RPBE//rev-vdW-DF2 run on reaction Al(CH3)3* → Al(CH3)2* + CH3* on the Al/Ni termination of NiAl(110) precovered by PF3 at 3.2 per nm², simulation cell of 0.94 nm² in the surface plane (remark: this method puts whole depositions too far uphill; it may split as it lands) finished: reaction energy for separately adsorbed reactants and products = -0.71 eV
r2SCAN on r2SCAN+rVV10 geometries run on SiO2 (amorphous, Si:OH = 6:1, model formula Si36O75H6), reaction Si-O + H2S → Si-SH + H-O of one molecule with one Si-O bond, at a typical Si–O–Si linkage of 150°, breaking bond 1.61 Å, target Si bonded to 4 O, leaving O to 2 Si (remark: the same calculation in r2SCAN+rVV10 missed its lab check on reaction energies; the glass is a bond-switching model) finished: energy of the product minus that of the free molecule plus the empty glass = 1.97 eV
r2SCAN+rVV10//rev-vdW-DF2 run on CH2C(C)C(C)CH2* → CH2C(C)CC* + CH2* on Al/Ru-terminated RuAl(110) (remark: not checked against measurements; the slab's lower magnetic state isn't used) finished: reaction energy for separately adsorbed reactants and products = 0.36 eV
optB88-vdW//rev-vdW-DF2 run on Al(acac)(CH3)2(ads) → Al(CH3)2(ads) + acac(ads) on Cu(111), acac: acetylacetonate (remark: this method puts whole depositions too far uphill) finished: reaction energy for separately adsorbed reactants and products = 1.61 eV